First-principles data

Pb5S3SnTe3 (P3m1, no. 156) (under uniaxial strain of -2.4% in the [0001] direction) was studied in HSE06, where its mean strain normal to the load axis equals 0.809 %.
Within HSE06, CMgN2 (R-3m, no. 166) (under uniaxial strain of -2% in the [0001] direction) is found to have a mean strain normal to the load axis of 0.649 %.
Within HSE06+D3, 3R-S2W (under uniaxial strain of +1.5% in the [1-100] direction) is found to have a mean strain normal to the load axis of -0.352 %.
MoNb3Se2Te6 (P3m1, no. 156) (under uniaxial strain of -1% in the [1-100] direction) was studied in r2SCAN+rVV10, where its mean strain normal to the load axis equals 0.286 %.
Within r2SCAN+D3(BJ), 1T-SiTe2 (P-3m1, no. 164) (under uniaxial strain of -1.2% in the [1-100] direction) is found to have a mean strain normal to the load axis of 0.469 %.
Pt5Sn2 (P4/mmm, no. 123) (under uniaxial strain of +1% in the [110] direction) was studied in r2SCAN, where its mean strain normal to the load axis equals -0.330 %.
Within r2SCAN, Ge2RuZr2 (P4/mbm, no. 127) (under uniaxial strain of -0.5% in the [110] direction) is found to have a mean strain normal to the load axis of 0.134 %.
hexagonal BaSe3Ti (under uniaxial strain of +2% in the [0001] direction) was studied in r2SCAN, where its mean strain normal to the load axis equals -0.307 %.